First-principles data

| compound | functional | interface energy [J/m²] |
|---|---|---|
| TaB2 on a H-terminated diamond (001) substrate | r²SCAN | 2.41 |
| Mg3La on ZnTe(001) | r²SCAN | -1.07 |